DFT results

NiRhPt4Al6 (I4/mmm); PET-OMat-S (machine-learned potential); lowest optical phonon at the zone centre (negative if imaginary) 44.17 cm⁻¹